DFT-LDA run on perovskite CaTiO3 with 1 Zr for Ti in 8 formula units, stress-free, space group P1, pseudocubic axes a ≤ b ≤ c (remark: not checked against measurements) finished: cell length a = 3.782 Å, lattice parameter b = 3.797 Å, c-axis length = 3.801 Å, formula unit volume Vfu = 54.56 Å3, average inter-octahedral bond angle at the shared anions = 151.6 °, maximum deviation from 90° of the angles between lattice vectors = 1.4 °
LAK on r²SCAN geometries run on amorphous InGaZnO4 of low density (5.53 g/cm³), O atom (bonded to 2 Ga and 1 Zn; 3.43 Å from the defect) at an O vacancy holding one H (charge +1; as H on metal; the missing O was bonded to 2 In and 1 Ga; nearest metals In at 2.0 Å, In at 2.2 Å, Ga at 2.9 Å, Ga at 3.1 Å and Zn at 3.2 Å) (remark: such values missed their lab check; a learned potential made the glass) finished: C_Q (e²qQ/h) of ¹⁷O = -4.74 MHz